Calculated properties

YPdPtAl intermetallic [#186]; r2SCAN meta-GGA; principal EFG component Vzz at the Pt site: -1.48 ×10²¹ V/m²; asymmetry parameter of the electric field gradient at Pt: 0.00
thallium manganese oxide TlMn4O8 [#12]; HSE06 hybrid DFT; computed Eg: 0.40 eV
V2IrPd5 intermetallic [#38], 193Ir Mössbauer spectrum; r2SCAN meta-GGA; Ir quadrupole splitting: 1.25 mm/s; principal EFG component Vzz at the Ir site: 7.96 ×10²¹ V/m²; asymmetry parameter of the electric field gradient at Ir: 0.30
Bi12SnO20 [I23], interstitial O, in the growth that favours it most; r2SCAN with HSE06 band edges (remark: further charges may be stable); charge-state +2 formation energy (EF at the VB maximum): -0.02 eV